Crystal  Space group  System  Theory  Result
ordered Mo0.75W0.25O3  Cm  -  r²SCAN+rVV10  calculated band gap Eg 2.02 eV
ordered Ba2Sn0.75Ge0.25P2  P1  -2.4% isotropic strain within the (001) plane  hybrid DFT (HSE06)  calculated lowest direct bandgap 0.820 eV
BaCuTeO6  P-31c  -  MACE-MPA-0 (machine-learned potential)  transverse wave speed cT in a polycrystalline solid 2.476 km s⁻¹; ΘD (elastic) 332.4 K
Y2Pt2In  P4/mbm  -1.5% isotropic strain within the (001) plane  r²SCAN+SOC  atomic volume 21.7 Å3/atom
B2Sc3N4P  I-4m2  on the lattice of B2Al3N4P  rMS-RPBEl  D(E) averaged from about 0.2 eV below to about 0.2 eV above EF 0.038 states/eV per atom
Ge10SiC  Cm  at 4 GPa  DFT (r2SCAN)  atomic volume 19.6 Å3/atom
MnRhAgSn  F-43m  -  DFT-PBEsol  bulk modulus K 146 GPa
Hf6CoTe2  P-62m  -  DFT-PBEsol  atomic volume 19.8 Å3/atom